First-principles data

HSE06 run on oxygen vacancy near the a-Al2O3/a-SiO2 interface, 0.5 Å deep in the a-Al2O3 layer measured from interface 2, bonded to 3 Al (remark: one site in one model; shallow levels aren't counted; includes a wider rearrangement of the stack; a lower structure may be missing) finished: stable charge with the Fermi level at the VBM of amorphous Al2O3 = 2 e, stable charge with the Fermi level at the CBM of amorphous Al2O3 = 0.00 e